Simulation summary

compound & symmetry & theory & theoretical largest spacing between adjacent energy levels near the Fermi level [eV] & theoretical E_LUMO − E_HOMO [eV] \\
\hline
SnSiGe₂ & Pmc2₁ & hybrid DFT (HSE06) & 0.356 & 0.356 \\
Ca₂SrAs₂ & P3̄m1 & optB88-vdW & 1.577 & 1.577 \\